Simulation summary

Formula & Symmetry & Functional & Calculated band gap [eV] \\
\hline
In$_{2}$RbCsTe$_{4}$ & P4/nbm & HSE06 & 1.87 \\
AlYI$_{6}$ & Fdd2 & HSE06 & 2.90 \\